Computed values

compound, space group, case, functional, remark, result
FePb4, P4/mcc, -, PBEsol, doubtful, average DOS within approximately ±0.4 eV of the Fermi level 0.675 states/eV per atom
cubic ScB12, -, at 1.5 GPa, r2SCAN, -, average DOS within approximately ±0.4 eV of the Fermi level 0.076 states/eV per atom
Cu2ZnGeS4, Ama2, lattice fixed to that of Cu2ZnSnS4, v2-sregTM, -, average DOS within approximately ±0.4 eV of the Fermi level 0.333 states/eV per atom
NiPt3Si8, Pm-3m, -1.2% biaxial strain in the (110) plane, PBEsol, -, average DOS within approximately ±0.4 eV of the Fermi level 0.325 states/eV per atom; mean in-plane stress σ∥ (positive = tensile) -1.164 GPa
HfCo4Ge6, I-42m, -, BLYP, "doubtful: the average over energy may be far from the value at the Fermi level itself, and can even change the other way", average DOS within approximately ±0.4 eV of the Fermi level 0.519 states/eV per atom
Nb2CoAl4, Cm, spins alternating (001) planes, HSE06, -, average DOS within approximately ±0.4 eV of the Fermi level 0.244 states/eV per atom; largest atomic spin magnetic moment 1.844 μB
Mn2Co3Si, P6_3/mmc, -, HSE12s, -, average DOS within approximately ±0.4 eV of the Fermi level 0.341 states/eV per atom; spin polarization P close to the Fermi level -18.69 %; largest atomic spin magnetic moment 4.423 μB
MgVN2, R-3m, spins alternating (0001) planes, r2SCAN, -, average DOS within approximately ±0.4 eV of the Fermi level 0.259 states/eV per atom; largest atomic spin magnetic moment 0.898 μB; relative energy vs. FM start -8.19 meV per V atom
Hf4ZrTi3O4, Cm, -1.6% biaxial strain in the (010) plane, r2SCAN, -, average DOS within approximately ±0.4 eV of the Fermi level 0.298 states/eV per atom; mean in-plane stress σ∥ (positive = tensile) -6.648 GPa
HfZr2Co9, R-3m, -, HSE06, -, average DOS within approximately ±0.4 eV of the Fermi level 0.775 states/eV per atom
TaAu6Ni, P4/mmm, -, PBEsol, -, average DOS within approximately ±0.4 eV of the Fermi level 1.077 states/eV per atom
Ti4SiC3 MAX phase, -, lattice fixed to that of Ti4GaC3, PBEsol, -, average DOS within approximately ±0.4 eV of the Fermi level 0.282 states/eV per atom
Pb2Hg5SeTe6, R3m, -, BEEF-vdW, -, average DOS within approximately ±0.4 eV of the Fermi level 0.420 states/eV per atom
HfNb11, Immm, -, MGGAC, -, average DOS within approximately ±0.4 eV of the Fermi level 1.363 states/eV per atom
MnRu2Li, R-3m, -, PBEsol, -, average DOS within approximately ±0.4 eV of the Fermi level 1.034 states/eV per atom; largest atomic spin magnetic moment 1.447 μB
Al3B3Sb4As2, P3m1, -, AM05+SOC, -, average DOS within approximately ±0.4 eV of the Fermi level 0.112 states/eV per atom